First-principles data

At the PET-OMat-S (machine-learned potential) level, La2PbHfO6 [R-3] (P = 6 GPa) shows a volume of 15.6 A^3/atom. At the DFT-PBE level, ZrTiO4 [I-4m2] shows a volume of 13.2 A^3/atom.